Calculated properties

- silver metasilicate (Ag2SiO3) [C2/c, no. 15]: r²SCAN calculated band gap 1.94 eV
- dysprosium orthogallate (DyGaO3) [Ia-3, no. 206]: HSE06 (remark: 4f levels left out) calculated band gap 5.10 eV